Simulation summary

r²SCAN+rVV10 run on monolayer SnS2 on NiTe2 finished: work of separation without relaxation = 0.272 J m⁻², interface distance d = 3.351 Å, contact work function = 4.641 eV, vacuum level (VL) shift due to the added sheet = 0.576 eV
r²SCAN+rVV10 run on Cmc21 Zn2PN3(100) on P-3m1 MgI2(0001) finished: work of separation per unit area = 0.37 J m⁻², minimum interfacial distance = 2.98 Å, interface dipole potential = 0.74 eV
DFT-r2SCAN run on interfacial As_Ge or As_Si defect in the Si₀.₅Ge₀.₅/Si(001) heterostructure, 1.69×10¹⁴/cm² (remark: the alloy is an ordered stand-in) finished: E_rel (Si site, Si₀.₅Ge₀.₅ interior, main interface site = 0) = 0.14 eV, E_rel (Ge site, Si₀.₅Ge₀.₅ interior, main interface site = 0) = 0.08 eV
r²SCAN with HSE06 band edges run on HfRh3 on Si(110) (remark: this method failed its lab check) finished: Schottky barrier height for electrons = 0.55 eV, Schottky barrier height for holes = 0.57 eV